Calculated properties

crystal	symmetry	functional	remark	result
Ba2MgSnSe5	Cmc21	HSE06 hybrid DFT	-	theoretical lowest direct bandgap 0.74 eV; theoretical fundamental gap including spin–orbit effects 0.63 eV; theoretical minimum direct band gap with spin-orbit coupling 0.63 eV
monoclinic MgPbCa2Br8	No. 10	r2SCAN+rVV10 shifted to the HSE06 gap	-	long-wavelength limit of the optical refractive index n∞ 1.92; ε∞ 3.67; 589 nm refractive index 1.97; Δn (long-wavelength limit) 0.064; Δn at 589 nm 0.071; Abbe number 23
orthorhombic SnMn2Sc6	No. 71	r2SCAN meta-GGA	metallic, and in good metals electrons carry most of the heat	Pugh's ductility index (B/G) 1.81; longitudinal wave speed cL 5.07 km s⁻¹; shear-wave speed cs 2.86 km s⁻¹; average speed of sound 3.18 km s⁻¹; characteristic Debye temperature Θ 339 K; minimum lattice contribution to the thermal conductivity 0.77 W/(m K)
monoclinic KCN	No. 9	r2SCAN + spin-orbit coupling	-	valence-band spin splitting 1 meV; conduction-band spin splitting 0.00 meV
tetragonal Zn5Fe2	No. 127	r2SCAN meta-GGA	metallic, and in good metals electrons carry most of the heat	Pugh's ductility index (B/G) 1.93; longitudinal wave speed cL 4.84 km s⁻¹; shear-wave speed cs 2.68 km s⁻¹; average speed of sound 2.98 km s⁻¹; characteristic Debye temperature Θ 370 K; minimum lattice contribution to the thermal conductivity 0.98 W/(m K)
rhombohedral PdMgLa2O6	No. 148	r2SCAN meta-GGA	-	Mg NQCC (absolute value) 1.86 MHz; highest nuclear quadrupole resonance frequency of magnesium 0.559 MHz; O-site Vzz 10.4 ×10²¹ V/m²; O quadrupolar asymmetry parameter ηQ 0.17; O NQCC (absolute value) 6.42 MHz; highest nuclear quadrupole resonance frequency of oxygen 1.92 MHz
orthorhombic Mo5V6Si	No. 71	r2SCAN meta-GGA	-	reflection dip wavelength λ_dip 490 nm; reflectance at the dip 56 %
K3PdO2	Pnnm	r2SCAN meta-GGA	-	distance to the convex hull 59 meV atom⁻¹; cohesion energy 3.08 eV/atom; ρ_calc 3.19 g cm⁻³
AgBi3O6	P2/m	r2SCAN meta-GGA	-	Pugh's ductility index (B/G) 2.64; longitudinal wave speed cL 3.79 km s⁻¹; shear-wave speed cs 1.90 km s⁻¹; average speed of sound 2.13 km s⁻¹; characteristic Debye temperature Θ 256 K; minimum lattice contribution to the thermal conductivity 0.68 W/(m K)
monoclinic AlPd8Mn2	No. 12	r2SCAN meta-GGA	-	average Bader volume of Mn 11.0 Å^3; average Bader volume of Pd 16.6 Å^3; average Bader volume of Al 7.3 Å^3
monoclinic B4H10	No. 14	r2SCAN+rVV10	-	hole effective mass along b 3.0 m_e; effective mass of holes at 4° to the c-axis 6.8 m_e; hole effective mass at 4° from the normal to the bc plane 9.5 m_e
tetragonal PtNi4Sc5	No. 123	r2SCAN meta-GGA	-	reflection dip wavelength λ_dip 480 nm; reflectance at the dip 32 %
trigonal NpZn2Ba3O9	No. 164	r2SCAN meta-GGA	-	N_5d(EF) of Ba in states/(eV·Ba atom) 0.007; N_3d(EF) of Zn in states/(eV·Zn atom) 0.10; N_6d(EF) of Np in states/(eV·Np atom) 0.002; N_5f(EF) of Np in states/(eV·Np atom) 0.27; N_2p(EF) of O in states/(eV·O atom) 0.15
tetragonal RhRuSr2Si2	No. 115	r2SCAN meta-GGA	-	real relative permittivity (n² − k²) at 633 nm -0.26; ε″(633 nm) 9.8
Pd8Pt2Ga	C2/m	r2SCAN meta-GGA	-	4d-projected electron count per Pd site in the occupied bands 9.3; occupied Pd 4d band center relative to the Fermi level -2.67 eV; 5d-projected electron count per Pt site in the occupied bands 9.0; occupied Pt 5d band center relative to the Fermi level -2.96 eV; 4s-projected electron count per Ga site in the occupied bands 1.1; occupied Ga 4s band center relative to the Fermi level -7.03 eV
orthorhombic RuTb2B6	No. 55	r2SCAN meta-GGA	-	unscreened Drude ħω_p 1.67 eV; minimum Drude plasma frequency over polarization directions 1.27 eV; first (lowest) plasmon energy 19.59 eV; solar absorptance of an opaque sample 54 %; light transmittance τv of a 10 nm layer 23 %; width of the hyperbolic frequency range 0.00 eV
monoclinic Pt2Sc3Si4	No. 12	r2SCAN meta-GGA	-	R(450 nm) 47 %; R(550 nm) 52 %; R(633 nm) 55 %; R(650 nm) 55 %
RhPt3	Pm-3m	r2SCAN meta-GGA	-	K0 238 GPa
Mg3In11	Immm	r2SCAN meta-GGA	-	average Bader charge of Mg 1.36 e; average Bader charge of In -0.37 e
monoclinic AuAg4Mg	No. 12	r2SCAN meta-GGA	-	Mg-site Vzz -0.25 ×10²¹ V/m²; Mg quadrupolar asymmetry parameter ηQ 0.70; Mg NQCC (absolute value) 1.22 MHz; highest nuclear quadrupole resonance frequency of magnesium 0.338 MHz
trigonal AlGa2Pd2	No. 164	r2SCAN meta-GGA	-	minimum Pd–Ga interatomic distance 2.52 Å; minimum Pd–Al interatomic distance 2.57 Å
Cs3NaAg2As2	Pm	r2SCAN+rVV10	-	conduction-band effective mass 0.45 m_e
tetragonal ordered Hf0.5Zr0.5PdCuIn	No. 115	r2SCAN meta-GGA	-	theoretical bandgap 0.00 eV
monoclinic C9H6CoN8O2	No. 5	r2SCAN+rVV10	-	electron DOS mass mde 15 m_e; effective density of states for electrons at T = 300 K 1.5e+21 cm^-3; energy offset of the next same-spin conduction band 0.29 eV; m*_DOS,h 14 m_e; VB effective density of states at 300 K 1.3e+21 cm^-3; spacing between the uppermost valence band and the next one of like spin 0.03 eV
orthorhombic NiNbTe5	No. 63	r2SCAN+rVV10	-	R(450 nm) 41 %; R(550 nm) 45 %; R(633 nm) 48 %; R(650 nm) 48 %
orthorhombic SnCoHo	No. 62	r2SCAN meta-GGA	-	5p-projected electron count per Sn site in the occupied bands 3.2; occupied Sn 5p band center relative to the Fermi level -2.76 eV
monoclinic IrSr2NaO6	No. 14	r2SCAN meta-GGA	-	electron DOS mass mde 12 m_e; effective density of states for electrons at T = 300 K 1e+21 cm^-3; energy offset of the next same-spin conduction band 0.00 eV; hole mass 8.1 m_e; m*_DOS,h 14 m_e; VB effective density of states at 300 K 1.2e+21 cm^-3
orthorhombic PuCuBaTe3	No. 63	r2SCAN+rVV10	-	electron effective mass along the c axis 2.3 m_e; electron m* (∥ a) 9.3 m_e
Sc4GeAs2S	P2/m	r2SCAN meta-GGA	-	Im ε_inter at ħω = 0.5 eV 27; Im ε_inter at ħω = 0.75 eV 19; Im ε_inter at ħω = 1 eV 15; Im ε_inter at ħω = 1.25 eV 14; Im ε_inter at ħω = 1.5 eV 13; Im ε_inter at ħω = 2 eV 13
hexagonal FeKSiO4	No. 173	r2SCAN+U shifted to the HSE06 gap	-	optical absorption edge at 1 μm⁻¹ (direct transitions only) 4.63 eV; theoretical absorption onset relative to the band gap 0.01 eV; optical absorption edge at 10 μm⁻¹ (direct transitions only) 4.75 eV; α at 589 nm (direct transitions only) 0.00 per μm; limiting efficiency of a 0.5-micrometre-thick solar cell based on the direct absorption spectrum 0.0 %
Cs3RbTc2O8	C2/m	r2SCAN meta-GGA	-	conduction-band effective mass along b 3.1 m_e; electron effective mass along a direction 9° from [100] 3.2 m_e; electron effective mass at 9° from the normal to the ab plane 4.7 m_e
tetragonal Bi4AuPd3Ba2	No. 115	r2SCAN+rVV10	-	minimum Pd–Bi interatomic distance 2.73 Å; minimum Au–Bi interatomic distance 2.84 Å; minimum Ba–Pd interatomic distance 3.61 Å